| compound | case | theory | remark | energy of reactive adsorption from the gas phase, negative for exothermic adsorption [eV] |
|---|---|---|---|---|
| AlMe3 adsorbed on amorphous InGaZnO4 with 6.9 OH per nm² | coverage 0.86 per nm², reacted: split into AlC2H6 (on O) and CH3 (on Ga), 1 Al-C bond opened | r2SCAN+rVV10 | not checked against measurements; one small patch, and a learned potential made the glass; counts from the monomer, though the vapour can be largely dimers; the surface is metastable, as it has a lower form; other products may be lower | -2.96 |
| SiMe3(NHSiMe3) adsorbed on bare AlN(10-10) | coverage 0.59 per nm², reacted: split into Si2C5H16N (on Al and N) and CH3 (on Al), 1 Si-C bond opened | r2SCAN+rVV10 | not checked against measurements; other products may be lower | -3.66 |